First-principles data

According to r²SCAN, KNaTl2Br4 (space group P2/m) has an average electron effective mass of 0.65 m0.